Calculated properties

amorphous InGaZnO4 with 6.9 OH per nm², band of the Ga-O stretch of OH bonded to Ga (the higher in wavenumber of 2 such; one mode per cell) at the reacting site before the step O-H* + SiMe3(NMe2) → O-SiMe3* + HNMe2, 1.2 nm² cell | rev-vdW-DF2 (remark: not checked against measurements; one small patch, and a learned potential made the glass) | per-cell infrared absorption intensity for light polarized normal to the surface 23 km/mol
a-SiO₂ with 4.1 surface OH sites per nm², band of the Si-O stretch of OH bonded to Si (2 modes per cell) at the reacting site after the step O-H* + Si(nPr)(OMe)3 → O-Si(nPr)(OMe)2* + MeOH, A_cell = 1.5 nm² | DFT-PBEsol (remark: not checked against measurements; one small patch, and a learned potential made the glass; another conformer than in r2SCAN+rVV10; the product may have lower forms; less sure, as it couples to atoms that were held) | per-cell infrared absorption intensity for light polarized normal to the surface 91 km/mol
otherwise H-covered Si(110), band of the bend of SiH bonded to Ge and two Si (2 modes per cell) at the reacting site before the step Br* + H* → HBr(g) (at two bonded surface atoms (Ge-Br and Ge-H)), 1.3 nm² cell | DFT-PBEsol (remark: not checked against measurements) | per-cell infrared absorption intensity for light polarized normal to the surface 1.2 km/mol
NH₂/NH-terminated β-Si₃N₄(0001) (6.0 NH₂ nm⁻², 6.0 NH nm⁻²), band of the skeletal bend at CH bonded to two C (mixed with the C-C stretch of CH bonded to two C; the highest in wavenumber of 3 such; 2 modes per cell) at the reacting site after the step N-H* + SiPh(OMe)3 → N-SiPh(OMe)2* + MeOH, A_cell = 1.5 nm² | rev-vdW-DF2 (remark: not checked against measurements; the product may have lower forms) | per-cell infrared absorption intensity for light polarized normal to the surface 0.9 km/mol
chlorinated α-Al2O3(0001), with 5.1 terminal Cl and 5.1 bridging OH per nm², band of the antisymmetric Al-O stretch of OH bonded to three Al (7 modes per cell), 1.4 nm² cell | DFT-PBEsol (remark: not checked against measurements) | per-cell infrared absorption intensity for light polarized normal to the surface 34 km/mol